Computed values

| Formula | Symmetry | Case | Theory | Remark | Formation energy [eV] |
|---|---|---|---|---|---|
| rhombohedral RuNi3Si4 | R3 | Ni_Ru^{0}, 32-atom cell, from the pure elements | optPBE-vdW | doubtful: it includes the strain energy of another functional's geometry | 0.70 |
| tetragonal Mg6YTi | P4/mmm | Ti_Y^{0}, 32-atom cell, from the pure elements | LDA | doubtful: it includes the strain energy of another functional's geometry | 1.38 |
| tetragonal BaSr2Sc2O6 | I4/mmm | Sr_i^{0}, 33-atom cell, from the pure elements | PBEsol | - | 4.38 |
| HfSn3S6Se2 | C2/m | neutral S vacancy (next to 3 Sn), 24-atom cell, from the pure elements | r2SCAN | - | 1.69 |
| triclinic WMo3S3Se5 | P1 | Va_Se^{0} (site 1 of 5), 24-atom cell, from the pure elements | vdW-DF-cx | doubtful: it includes the strain energy of another functional's geometry | 2.98 |
| cubic SrAu4Sb | F-43m | Sr_Sb^{0}, 24-atom cell, from the pure elements | r2SCAN | - | -2.02 |
| monoclinic Cs2Hg3I8 | Cm | Va_I^{0} (site 2 of 5), 26-atom cell, from the pure elements | r2SCAN | - | 1.93 |
| orthorhombic Ca2SnS4 | Ama2 | S_i^{0}, 28-atom cell, from the pure elements | r2SCAN+rVV10 | - | 0.71 |
| monoclinic Ga3Al3P4As2 | Cm | Ga_As^{0} (site 2 of 2), 36-atom cell, from the pure elements | r2SCAN+D3(BJ)-ATM | doubtful: it includes the strain energy of another functional's geometry | 3.04 |
| rhombohedral Zn8STe7 | R3m | Va_Te^{0} (site 6 of 7), 48-atom cell, from the pure elements | r2SCAN | doubtful: the cells may differ in a second way, such as a distortion that only some of them made, so their differences needn't come from the stated change | 3.31 |
| Hf4BN2 | Cmcm | neutral H interstitial, 42-atom cell, from the pure elements | r2SCAN | - | -0.70 |
| rhombohedral La8Bi4SbTe3 | R-3m | Va_Te^{0}, 32-atom cell, from the pure elements | HSE06 | doubtful: it includes the strain energy of another functional's geometry | 4.47 |